Calculated properties

formula, space group, theory, "site-projected moment m(Ce), neglecting Dy-4f moments [μB]"
Na4CeDy3S8, R-3m, DFT-r2SCAN, 0.99